First-principles data

Task: estimate the DFT-LDA result for Fe6PtCo in P4/mmm, #123.
Answer: average DOS within approximately ±0.2 eV of the Fermi level 0.869 states/eV per atom, DOS spin polarization near EF -24.48 % and largest local magnetic moment (spin contribution) 2.588 Bohr magnetons

Task: estimate the TPSS result for CoCuAl4 in P4/mmm.
Answer: average DOS within approximately ±0.2 eV of the Fermi level 0.505 states/eV per atom

Q: What does LDA (VWN) give for MnFe2Au in Pmm2, #25 (remark: not the ground state)?
A: The average DOS within approximately ±0.2 eV of the Fermi level is 1.046 states/eV per atom, the mean magnitude of the group velocity on the Fermi surface is 2.400 10⁵ m/s, the DOS spin polarization near EF is -35.54 % and the largest local magnetic moment (spin contribution) is 3.221 Bohr magnetons.

Task: estimate the LDA+SOC result for Nb2CAs MAX phase.
Answer: average DOS within approximately ±0.2 eV of the Fermi level 0.357 states/eV per atom